First-principles data

1. Sc2IrCo (Fm-3m), (110) surface, film thickness 11.1 Å: PBEsol work function 4.0 eV